Simulation summary

Within r²SCAN, La3Ni2Ga2 (Pbcm, no. 57) is found to have an electrons per atom (filled shells, Ga 4s) of 1.2, a band centre from the Fermi level (filled shells, Ga 4s) of -6.34 eV, an electrons per atom (filled shells, Ga 4p) of 2.3 and a band centre from the Fermi level (filled shells, Ga 4p) of -1.84 eV.

Sr3CuTe2O9 (P-3m1, no. 164) was studied in r²SCAN (remark: metallic, and in good metals electrons carry most of the heat), where its bulk over shear modulus equals 3.17, its longitudinal sound speed equals 5.57 km/s, its transverse sound speed equals 2.63 km/s, its mean sound speed equals 2.96 km/s, its Debye temperature equals 371 K and its minimum lattice thermal conductivity equals 1.1 W/(m K).

CaY2Ni (P4/mmm, no. 123) was studied in r²SCAN, where its elastic constant (C11) equals 92.2 GPa, its elastic constant (C12) equals 20.4 GPa, its elastic constant (C13) equals 22.8 GPa, its elastic constant (C33) equals 71.5 GPa, its elastic constant (C44) equals 17.2 GPa and its elastic constant (C66) equals 11.2 GPa.

Within r²SCAN+rVV10, Ba3ScBi3 (P21/c, no. 14) is found to have a hole mass (along b) of 0.95 m_e, a hole mass (at 9° from [101]) of 1.1 m_e and a hole mass (at 20° from a) of 4.0 m_e.

Within r²SCAN+rVV10, Rb2PtPo2 (Immm) is found to have an electron density of states mass of 1.5 m_e, an effective density of conduction states at 300 K of 4.5e+19 per cm³, a distance to the next conduction band of 2.24 eV, a hole mass of 0.88 m_e, a hole density of states mass of 3.5 m_e and an effective density of valence states at 300 K of 1.7e+20 per cm³.

Ca3Ag2Zn7 (R-3m, no. 166) was studied in r²SCAN, where its elastic constant (C11) equals 103 GPa, its elastic constant (C12) equals 46.7 GPa, its elastic constant (C13) equals 36.0 GPa, its elastic constant (C33) equals 132 GPa, its elastic constant (C44) equals 25.2 GPa and its elastic constant (C14) equals 1.2 GPa.

V6P2N (C2/m, no. 12) was studied in r²SCAN, where its states at the Fermi level per eV per atom of its element (V 3d) equals 0.79, its states at the Fermi level per eV per atom of its element (P 3p) equals 0.055 and its states at the Fermi level per eV per atom of its element (N 2p) equals 0.062.

Y3RuPt2In2Sn (Amm2, no. 38) was studied in r²SCAN, where its nearest neighbours (Ru–Sn) equals 2.71 Å, its nearest neighbours (Ru–In) equals 2.78 Å, its nearest neighbours (Pt–Sn) equals 2.89 Å and its nearest neighbours (Y–Pt) equals 3.00 Å.

monoclinic germanium monoarsenide was studied in r²SCAN+rVV10 shifted to the HSE06 gap, where its refractive index at long wavelengths equals 3.63, its electronic permittivity equals 13.2, its refractive index at 589 nm equals 4.28, its birefringence at long wavelengths equals 0.040, its birefringence at 589 nm equals 0.614 and its onset of direct absorption at 1 per μm equals 1.31 eV.

Within r²SCAN, Y3BiO6 (R-3) is found to have a shear modulus of 56.0 GPa, a Young's modulus of 148 GPa, a Poisson ratio of 0.32, a density of 6.11 g/cm³, a hydrostatic bulk modulus of 141 GPa and a universal anisotropy index of 0.14.

Within r²SCAN+U, MgCr3(SO4)6 (P1, no. 1) is found to have a field gradient Vzz (Mg) of -2.02 ×10²¹ V/m², a field gradient's asymmetry (Mg) of 0.79, a quadrupole coupling size (Mg) of 9.72 MHz and a highest NQR line (Mg) of 2.66 MHz.

Within r²SCAN, La2GaAl (Amm2) is found to have a bulk modulus of 46 GPa.